With r2SCAN+rVV10, we obtain for a Cl atom (in Cl4Si2; bonded to Si, and to Si of the surface; Cl-Si 2.22 Å, Cl-surface Si 2.33 Å) of reacted Si2Cl6 (split into Cl4Si2 (on N and Si) and 2 × Cl (on Si)) on bare β-Si3N4(0001) (coverage 0.67 per nm²) (remark: the surface is metastable, as it has a lower form; other products may be lower) a vertical offset Δz from the highest non-H atom of the pre-adsorption surface of 1.6 Å.
Calculations on a Cl atom (bonded to Mo, and to Hf of the surface; Cl-Mo 2.60 Å, Cl-surface Hf 2.65 Å) of intact adsorbed MoOCl4 on pristine monoclinic HfO2(-111) (adsorbed at an areal density of 0.76/nm²) with r2SCAN+rVV10 yield a vertical offset Δz from the highest non-H atom of the pre-adsorption surface of 1.3 Å.